Calculated properties

formula, space group, case, theory, remark, result
Sr3ZrTi2O9, P-3m1, "+3% uniaxial strain along [0001], other dimensions held", LDA, doubtful, hole conductivity effective mass (directional harmonic mean) 1.185 m₀
Mg4CBr4, I4/mmm, at 6 GPa, GLLB-SC, doubtful, hole conductivity effective mass (directional harmonic mean) 1.081 m₀
HfZr2SnS8, I-4, -, GGA-PBE, -, hole conductivity effective mass (directional harmonic mean) 0.552 m₀
HfZr3O8, P-4m2, "+3% biaxial strain in the (001) plane, other dimensions held", GGA-PBE, doubtful, hole conductivity effective mass (directional harmonic mean) 1.415 m₀
lithium hydrosulfide, Pmc21, -, GGA-PBE, -, hole conductivity effective mass (directional harmonic mean) 0.986 m₀
HfWO5, Pm, -, r²SCAN, -, hole conductivity effective mass (directional harmonic mean) 2.197 m₀
SnHfO3, R-3, -3% biaxial strain in the (0001) plane, LDA, -, hole conductivity effective mass (directional harmonic mean) 0.477 m₀; ΔE vs. the undeformed cell 19.11 meV atom⁻¹; mean in-plane stress (negative in compression) -6.547 GPa
h-boron nitride, -, "uniaxial ε_[11-20] = -2.4%, ε⊥ = 0", GGA-PBE, doubtful, hole conductivity effective mass (directional harmonic mean) 0.943 m₀
In2GaYN4, Pm, at a pressure of 3 GPa, GLLB-SC, doubtful, hole conductivity effective mass (directional harmonic mean) 0.449 m₀
ordered Ga0.6Al0.4As, R3m, -, r²SCAN, -, hole conductivity effective mass (directional harmonic mean) 0.181 m₀
Hf2ZrTiO8, C222, -, GGA-PBE, doubtful, hole conductivity effective mass (directional harmonic mean) 2.998 m₀
Na3VAs2Cl2, Fmm2, at a pressure of 1 GPa, AM05, -, hole conductivity effective mass (directional harmonic mean) 0.392 m₀
HfTi2SiO8, Pm, "uniaxial ε_[010] = +3%, ε⊥ = 0", r²SCAN, -, "hole conductivity effective mass (directional harmonic mean) 1.783 m₀; ΔE vs. the undeformed cell 13.05 meV atom⁻¹; σ (uniaxial, tension positive) 13.65 GPa"
ordered Zr0.5Hf0.5O2, P21, -, TPSS, doubtful, hole conductivity effective mass (directional harmonic mean) 2.642 m₀
MgCdZn2O4, Amm2, +2.4% biaxial strain in the (001) plane, MS2, -, hole conductivity effective mass (directional harmonic mean) 0.497 m₀
Ca2SbTaO6, I4/m, -, GGA-PBEsol, -, hole conductivity effective mass (directional harmonic mean) 0.395 m₀